DFT results

With BEEF-vdW, we obtain for Mo2WN6 (space group C222) a mean electron mass of 0.22 electron masses.